Simulation summary

PBEsol gives tetragonal Zn3Cd2S4Se (space group I-4m2) a Debye temperature from elastic constants of 268.7 K.
PET-MAD-S 1.6 (machine-learned potential) gives orthorhombic InGa2AsSb2 (space group Imm2) a Debye temperature from elastic constants of 245.3 K.
PBEsol predicts that orthorhombic IrPt3Mo4 (space group Cmm2) has a Debye temperature from elastic constants of 445.2 K.
PBEsol predicts that trigonal Zn2HgCd5Te8 (space group P3m1) has a Debye temperature from elastic constants of 164.8 K.
HSE06 predicts that tetragonal SnGaMg2 (space group I4/mmm) has a Debye temperature from elastic constants of 203.2 K.
PBEsol predicts that Hf3Si3N8 (space group R-3m) has a Debye temperature from elastic constants of 519.9 K.
PBEsol predicts that orthorhombic NiNb4 (space group Fmmm) has a Debye temperature from elastic constants of 339.4 K.
HSE06 gives tetragonal ScMgSi2 (space group P4/mmm) a Debye temperature from elastic constants of 450.0 K.
PBEsol predicts that V3PtB4 (space group Pmmm) has a Debye temperature from elastic constants of 671.2 K.
PBEsol predicts that rhombohedral BiSrBaAsO6 (space group R3) has a Debye temperature from elastic constants of 230.5 K.
PBEsol gives Sc3InB4 (space group Pmmm) a Debye temperature from elastic constants of 684.8 K.
PBEsol gives tetragonal ZnBeMg2Se4 (space group I-42m) a Debye temperature from elastic constants of 281.2 K.
PBEsol gives triclinic Zn5AlV4 (space group P1) a Debye temperature from elastic constants of 388.1 K.
r2SCAN predicts that monoclinic lanthanum aluminate (space group P21/m) has a Debye temperature from elastic constants of 479.1 K.
PBEsol predicts that trigonal HfScMg (space group P3m1) has a Debye temperature from elastic constants of 284.5 K.
PBEsol predicts that gudmundite (FeSbS) has a Debye temperature from elastic constants of 500.5 K.
PBEsol predicts that tetragonal Mn2NbTa (space group P4/mmm) has a Debye temperature from elastic constants of 423.9 K.
MACE-MPA-0 (machine-learned potential) gives tetragonal Al4GaAs5 (space group I-4m2) a Debye temperature from elastic constants of 347.1 K.
PBEsol predicts that Lu4S4TeSe (space group C2/m) has a Debye temperature from elastic constants of 237.2 K.
r2SCAN gives CaWSe4 (space group I41/a) a Debye temperature from elastic constants of 141.3 K.
PBEsol gives tetragonal GaCo6Mo (space group P4/mmm) a Debye temperature from elastic constants of 560.6 K.
HSE06 gives rhombohedral NbScLaNaO6 (space group R3) a Debye temperature from elastic constants of 439.4 K.
PBEsol predicts that trigonal Sn2HfC3 (space group P3m1) has a Debye temperature from elastic constants of 378.8 K.
BEEF-vdW gives Cd2HgZnTeSe2S (space group Pm) a Debye temperature from elastic constants of 175.6 K.
PET-OMAD-S+D3(BJ) (machine-learned potential) predicts that In4GaN5 (space group Imm2) has a Debye temperature from elastic constants of 390.4 K.
PBEsol gives rhombohedral Zr2Pt2GeSn (space group R3m) a Debye temperature from elastic constants of 307.3 K.
PET-MAD-S 1.6+D3(BJ) (machine-learned potential) gives Cd5ZnS4Te2 (space group Cm) a Debye temperature from elastic constants of 196.2 K.
LDA predicts that VRu2Si (space group P4/mmm) has a Debye temperature from elastic constants of 543.9 K.
MACE-MPA-0 (machine-learned potential) gives V3CrB8 (space group P6/mmm) a Debye temperature from elastic constants of 1108 K.
PBEsol predicts that orthorhombic Hg2AgBS4 (space group Pmn21) has a Debye temperature from elastic constants of 227.6 K.
PBEsol predicts that trigonal Zn2CdMg3Se6 (space group P3m1) has a Debye temperature from elastic constants of 228.9 K.
PBEsol gives WB2 (space group Pmmn) a Debye temperature from elastic constants of 705.6 K.